DFT results

Crystal; System; Method; Remark; Result
AlN(10-10) with all top-layer Al and N atoms singly terminated by NH2 and H, respectively; etch step *Al + *NH2 + HF(g) + HF(g) → *Al-F + HF(g) + NH3(g) (HF turning NH2 into NH3, with a second HF as the proton's relay), 0.93 nm² cell; transition-state theory on rev-vdW-DF2//r²SCAN+rVV10; "not checked against measurements; a higher saddle may lie on the way; the saddle covers only a later part of the step"; "log10 of the first-order rate constant (s⁻¹) for crossing the barrier from the path's starting structure at 25 °C 2.6; log10 of the first-order rate constant (s⁻¹) for crossing the barrier from the path's starting structure at 250 °C 6.8; log10 of the first-order rate constant (s⁻¹) for crossing the barrier from the path's starting structure at 600 °C 9.0"
Al(C2H5) on the Al-terminated (001) surface of θ-phase CuAl2; -; rev-vdW-DF2; -; "q_ads (Bader) 0.35 e; change in work function due to adsorption of one adsorbate per 1.46 nm² 0.01 eV; highest-frequency harmonic mode of the adsorbate 2983 cm⁻¹"
rocksalt-structured Al0.75Sc0.25N with substitutional Si (18.8% of cation sites) and charge-compensating cation vacancies (6.25% of cation sites); stress-free, one quasi-random Al24Sc12Si9N48 cell; DFT (LDA); not checked against measurements; cell length a 4.124 angstrom
hydroxylated monoclinic ZrO2(-111), with 4.5 bridging OH per nm²; "reaction [C6H5N]H* + HfCl4 → [C6H5N]HfCl3* + HCl at a full inhibitor layer of aniline (bound by aniline + OH* → C6H6N* + H2O; 2.3 per nm²), 1.33 nm² cell, gas at 10 Pa"; transition-state theory on optB88-vdW//r²SCAN+rVV10; "not checked against measurements; a higher saddle may lie on the way; from a constrained structure, not a true saddle; the true top may be higher; with estimated vibrations"; "log10 of the net turnover frequency in s⁻¹ at 150 °C, neglecting competing reactions -0.1; log10 of the net turnover frequency in s⁻¹ at 250 °C, neglecting competing reactions 2.1; log10 of the net turnover frequency in s⁻¹ at 350 °C, neglecting competing reactions 1.9"
OH-terminated α-cristobalite SiO2(101) with 4.9 single Si-OH groups per nm²; "band of the bend of OH bonded to Si (the higher in wavenumber of 2 such; one mode per cell) at the reacting site after the step O-HfCl3* + N2H4 → O-HfCl2(NHNH2)* + HCl (earlier: HfCl4 binds at O-H and loses Cl as HCl), 1.6 nm² cell"; r²SCAN+rVV10; the product may have lower forms; share of the assigned vibration in the band 78 %
interstitially incorporated H close to where the HfO2/SiO2 stack meets a strained Si0.75Ge0.25(001) layer pseudomorphic to Si; 6.6 Å into the Si0.75Ge0.25 from interface 4, the lower (001) face of Si0.75Ge0.25 against SiO2, bonded to 2 Si at charge +1, bonded to 1 Si at charge -1, Fermi level at the VBM of Si0.75Ge0.25, against H2 molecules; HISS; "one site in one model; not checked against measurements"; "formation energy (q = +1) 0.92 eV; formation energy (q = 0) 1.79 eV; formation energy (q = -1) 2.43 eV"
SiF4/amorphous InGaZnO4 adsorption system with a bare substrate; coverage 0.86 per nm², intact; r²SCAN+rVV10; "not checked against measurements; one small patch, and a learned potential made the glass"; adsorption energy, negative when adsorption is favourable -2.02 eV
Si/Ti-terminated (131) surface of C54-type TiSi2 with an adsorbed NH3 layer (lattice constants a < b < c); 1.11 nm² cell; harmonic free energies on optB88-vdW//rev-vdW-DF2; "not checked against measurements; rough, and ignores reactions"; "equilibrium adlayer density at 200 °C in 10 Pa NH3 0.9 per nm²; equilibrium adlayer density at 300 °C in 10 Pa NH3 0.9 per nm²; equilibrium adlayer density at 400 °C in 10 Pa NH3 0.0 per nm²"
Heusler Ni2NbSn; r2SCAN structure; LAK + Boltzmann transport with a constant mean free path; "the same calculation in r2SCAN missed its lab check; the lattice has imaginary phonons at 295 K in one or more functionals"; weak-field ordinary Hall coefficient at 295 K -2.83 ×10⁻¹⁰ m³/C
Si(100) 2×1 with both atoms of every dimer bearing one Cl, and F in place of 3.4 Cl per nm²; 1.18 nm² cell; r²SCAN+rVV10; from a provisional projection; "avg. ICOHP (Si–Si back bonds, intact), before modification, surface Si binding 1 added F -5.29 eV; ⟨ICOHP⟩ of intact Si–Si backbonds, after modification, surface Si with 1 added F -5.43 eV"
SiO2 on InGaZnO4 (both amorphous); "O atom (bonded to 1 Zn at 1.95 Å and 2 In at 2.01 to 2.08 Å; 5.7 Å into the amorphous InGaZnO4 from the interface) in a stack"; PBEsol ΔSCF on HSE06 geometries; "atoms' shifts narrowly missed their lab check; one small model of the interface"; "O 1s chemical shift from the average binding energy in the bulk-like region of the amorphous InGaZnO4 -0.34 eV; initial-state ΔBE(O 1s) vs. mean line in the a-InGaZnO4 interior -0.34 eV; ΔBE(O 1s) from final-state screening (vs. a-InGaZnO4 interior average) 0.00 eV"
NH3-mediated Ta–O bond scission in the Ta2O5 model cluster TaO(OH)2-OTaO(OH)2 in water; 3 further explicit waters, etchant at 1 mol/L, a path on which the metal first binds the new group; ωB97M-V/C-PCM//B3LYP-D4; "this method missed its lab check; the change with temperature is unreliable; the metal has fewer neighbors than in many solids, so may react far more easily than its film; the metal may hold too few waters; ωB97M-V's barriers on metals are below measured ones; forms with a further bridge, which can be much lower, were left out"; log10 of the pseudo-first-order Eyring rate constant per bond in s⁻¹ at 80 °C and 1 mol/L etchant 0.0
reduction half-reaction [Ru(OH)2(H2O)4]⁺ + e⁻ → [Ru(OH)2(H2O)4] in water; -; PBE0-D3(BJ)/SMD//B3LYP-D4 with no outer waters and a literature proton hydration energy; "the same calculation in ωB97M-V/SMD missed its lab check; the method's mean absolute error on like measurements is 0.38 V"; standard reduction potential E° versus the standard hydrogen electrode -1.00 V
reaction H2* + I* → HI* + H* on Al-terminated γ-TiAl(110); -; optB88-vdW//rev-vdW-DF2; not checked against measurements; ΔE_rxn (species adsorbed separately) 0.70 eV
silicon-rich amorphous SiN:H containing 13 at.% hydrogen (modeled as Si52N56H16); reaction Si-Si + HF → Si-F + H-Si of one molecule with one Si-Si bond, at one 2.41 Å bond picked as typical, with the attacked Si bonded to 1 H, 2 N and 1 Si, and the leaving Si to 3 N and 1 Si at angles of 107°, 110° and 111° to the bond; r²SCAN+rVV10; "this method missed its lab check on reaction energies; the glass is a bond-switching model"; reaction energy relative to the gas-phase molecule and the pristine glass (negative = exothermic) -1.01 eV
protolytic equilibrium [Sb(H2PO4)(OH)2(H2O)2] ⇌ H⁺ + [Sb(HPO4)(OH)2(H2O)]⁻ + H2O in aqueous medium; ligand, in any protonation state: phosphate; ωB97M-V/SMD//B3LYP-D4 with 12 explicit outer waters; "this method missed its lab check; the method's mean absolute error on like measurements is 1.6 log units"; "acid ionization constant (pK_a) at 25 °C 0.7; standard reaction free energy ΔG° at 25 °C 4.1 kJ mol⁻¹"
gaseous SnCl(OH2); name: aquachlorotin; ωB97M-V//ωB97X-D3(BJ); not checked against measurements; IE_ad 6.28 eV
an isolated pair of neutral Rb and Bi atoms; lowest electronic state found, classical scattering by the repulsive part of the potential, Rb striking Bi at rest, by laboratory energy; scalar-relativistic r²SCAN; not checked against measurements; "Sn at 141 eV 342 eV Å²; Sn at 423 eV 637 eV Å²; Sn at 1409 eV 1190 eV Å²; Sn at 4227 eV 1940 eV Å²"
non-crystalline Si3N4 with 4.3 surface NH2 and 4.3 surface NH per square nanometer; "reaction [CH3O3S]* + Hf(NMe2)4 → NMe2* + [CH3O3S]Hf(NMe2)3 (Hf(NMe2)4 = tetrakis(dimethylamido)hafnium) at a full inhibitor layer of methanesulfonic acid (bound by MeSO3H + NH2* → CH3SO3* + NH3; 3.4 per nm²), less one molecule per cell,, 1.16 nm² cell, gas at 10 Pa"; transition-state theory on HSE06-D3(BJ)//r²SCAN+rVV10; "not checked against measurements; an unconfirmed saddle; its edge-sharing tetrahedra may be unusually reactive; one patch of a glass that a learned potential made; the separated products may be too high; the slab has a lower form; with estimated vibrations"; "log10 of the net turnover frequency in s⁻¹ at 150 °C, neglecting competing reactions -17.9; log10 of the net turnover frequency in s⁻¹ at 250 °C, neglecting competing reactions -15.9; log10 of the net turnover frequency in s⁻¹ at 350 °C, neglecting competing reactions -14.6"
Al in place of N in the a-SiO2 stack between TiN(001) electrodes, with an added 1.7 O/nm²; 2.0 Å from the electrode's outer plane at interface 1, at a site bonded to 5 Ti, 8.6×10¹³ per cm²; DFT-PBEsol; "one site in one model; the defect moves or rebonds away from this site"; Bader partial charge of Al 0.96 e
Ca–La pair (neutral atoms, isolated); lowest electronic state found, head-on collision, by centre-of-mass energy; scalar-relativistic r²SCAN; not checked against measurements; "minimum interatomic separation R_min in a collision at 300 eV 0.866 angstrom; minimum interatomic separation R_min in a collision at 1000 eV 0.607 angstrom; minimum interatomic separation R_min in a collision at 3000 eV 0.4224 angstrom"
(110) surface of niobium carrying 7.3 F per nm² on the terrace; etch step *NbOF2 + *F → NbOF3(g) (the Nb is an adatom, and takes F from the terrace), 1.23 nm² cell; r²SCAN+rVV10; -; "ΔZPE of the barrier 0.00 eV; ZPVE correction to the reaction energy to the isolated products 0.01 eV"
[Zn(H2O)6]²⁺ + CH4N2S ⇌ [Zn(CH4N2S)(H2O)5]²⁺ + H2O in water; ligand, in any protonation state: thiourea; r²SCAN-D4/SMD//B3LYP-D4 with 12 explicit outer waters; "the same calculation in ωB97M-V/SMD missed its lab check; the method's mean absolute error on like measurements is 1.9 log units; a structure keeps a stray imaginary mode"; decadic logarithm of the complexation constant at 25 °C -0.8
clean Cu(111) surface; tetrakis(tert-butoxo)hafnium adsorbed, 1.48 nm² cell, gas at 10 Pa; transition-state theory on r²SCAN+rVV10; -; log₁₀ of the equilibrium fractional surface coverage of the undissociated molecule at 250 °C, reactions excluded -2.4